First-principles data

- Sr2Zn3GaSn4 (P-4m2): r2SCAN ρλ along the worst axis 185 ×10⁻¹⁶ Ω m²
- Ba2SrI6 (P-62m): HSE06 calculated band gap Eg 3.70 eV
- SnInZr₆ (P6̄m2): r2SCAN DOS at the Fermi level (SOC included) 0.55 per eV per atom
- Fe₃Mn₃BaO₁₁ (Cmcm): r2SCAN+U nearest-neighbour Fe–O distance 1.85 Å, nearest-neighbour Mn–O distance 1.90 Å, nearest-neighbour Ba–O distance 2.78 Å